DFT results

Si dangling bond (backed by three N) near the interface of SiO2 on Si3N4, 2.0 Å into the amorphous Si3N4 from interface 1
functional: HSE06 hybrid DFT
remark: one site in one model; this method missed its lab check
transition level above valence band of amorphous Si3N4 (+1/0): 1.11 eV
transition level above valence band of amorphous Si3N4 (0/-1): 2.78 eV